Computed values

[PET-MAD-S 1.6 (machine-learned potential)] ZnCuAgSiSe4 (I-4, no. 82), biaxial ε∥ = -1%, (100) plane (remark: without LO-TO splitting): highest optical phonon frequency at Γ = 391 cm-1
[r2SCAN] MnSrCs2I4Br2 (I4/mmm, no. 139) (remark: doubtful: the cell and its end members may not have kept one structure): ΔE_mix vs. Fm-3m Cs2SrMnBr6 and Fm-3m Cs2SrMnI6 = 1.647 meV per atom